CoHfMgRh (space group #216) by DFT-r2SCAN => net magnetic moment μ 0.00 μ_B/atom
Ca6HN6Tc2 (space group #148) by DFT-r2SCAN => net magnetic moment μ 0.04 μ_B/atom
In5PdSc6 (space group #65) by DFT-r2SCAN => net magnetic moment μ 0.00 μ_B/atom
SSeTa (space group #160) by r2SCAN+rVV10 => net magnetic moment μ 0.23 μ_B/atom